Computed values

BaV$_{2}$SiO$_{8}$ (C2/m, no. 12) by DFT (r2SCAN) → absolute value of the nuclear quadrupole coupling constant of vanadium 0.810 MHz, highest zero-field quadrupole resonance frequency of the V nuclei 0.174 MHz, principal component of the electric field gradient at the silicon site -0.24 ×10²¹ V/m², electric field gradient asymmetry η at the silicon nucleus 0.31
K$_{3}$NaBr$_{4}$ (Cmmm, no. 65) by r2SCAN+rVV10 → formation enthalpy -1.92 eV per atom
LaAu$_{3}$(CN)$_{6}$·3H$_{2}$O (P6$_{3}$/mcm, no. 193) by r2SCAN+SOC → spin splitting of the valence band 0.00 meV, coefficient α of the SOC-induced valence-band spin splitting 0.00 eV Å, CB spin splitting 0.00 meV, conduction-band spin-splitting constant α 0.00 eV Å
BaPu(PO$_{4}$)$_{2}$ (C2/m, no. 12) by r2SCAN+U → net magnetization 0.33 μ_B/atom
Y$_{2}$Ni$_{4}$GeP$_{3}$ (P4mm, no. 99) by DFT (r2SCAN) → Y 4d PDOS per atom integrated over occupied states 2.3, occupied Y 4d band centre relative to E$_{F}$ -3.45 eV, Ni 3d PDOS per atom integrated over occupied states 8.9, occupied Ni 3d band centre relative to E$_{F}$ -2.39 eV, Ge 4s PDOS per atom integrated over occupied states 1.4, occupied Ge 4s band centre relative to E$_{F}$ -9.63 eV
Ba$_{2}$La$_{3}$Sn$_{4}$ (P2$_{1}$/c, no. 14) by DFT (r2SCAN) → C$_{46}$ -0.1 GPa
Rb$_{3}$Li$_{2}$GaMo$_{4}$O$_{16}$ (I$\bar{4}$2d, no. 122) by DFT (r2SCAN) → density of states effective mass for electrons 2.6 m_e, 300 K effective density of conduction-band states N$_{C}$ 1e+20 cm⁻³, energy separation to the next conduction band 0.09 eV, hole eff. mass 41 m_e, m$_{dh}$* 26 m_e, N$_{v}$ at 300 K 3.3e+21 cm⁻³
ScRuIrSi$_{2}$ (I$\bar{4}$m2, no. 119) by DFT (r2SCAN) → CIELAB lightness 74, CIELAB red-green coordinate a* -2, CIELAB yellow-blue coordinate b* 7, CIELAB chroma C* 7